Simulation summary

LAK + Landauer transport gives the rock-salt ZrN(001) / bcc W(110) junction (bottom-up sequence, lattice matching 4:6 (surface cells), largest strain 1.8%, in-plane rotation of close-packed rows 11° per successive crystal) (remark: the same calculation in r2SCAN missed its lab check on sharp joins of pure metals; an idealized interface) an area-normalized resistance of 3.99 fΩ m², an average interface reflection coefficient for electrons coming from the ZrN below of 81.7 %, an average reflection probability R for electrons incident from the upper W side of 72.8 % and a Landauer conductance per unit area of 0.1935 ×10¹⁵ S/m².

rev-vdW-DF2 gives the reaction cyclo[CH(SiCl)CHCHCHCH]* → (Cp)* + SiCl* on Ni-terminated δ-Ni2Si(100) (axes b < a < c) a d<sub>TS</sub>(Si-C), breaking bond of 2.82 angstrom, a magnitude of the TS imaginary frequency with the slab atoms held fixed of 36 cm⁻¹, a total net Bader charge of the adsorbed species in the TS geometry of 0.06 e and a ZPVE correction to the forward barrier height of -0.02 eV.